Simulation summary

Calculations on the GaN (0001) face bearing H₂O on one in four first-layer Ga atoms and OH on all the others, once it has adsorbed 7.6 HCl/nm² (1.05 nm² surface cell) with r2SCAN+rVV10 (remark: a rebuilt layer, which a real surface needn't reach; the polar slab has an unscreened field; the starting surface has a lower form) yield a mean QTAIM (Bader) atomic charge of surface Ga in the modified surface, 1 added Cl attached of 1.69 e, a mean Ga–N back-bond length before modification, for back bonds that stay intact, surface Ga bonded to 1 of the added Cl of 1.938 angstrom and an average length of the unbroken Ga–N back bonds after surface modification, for surface Ga atoms with 1 added Cl attached of 1.947 angstrom.